Calculated properties

When Ga3BPAs2Sb in P1, triclinic is calculated with vdW-DF-C09, the theoretical minimum vertical band gap is 0.571 eV.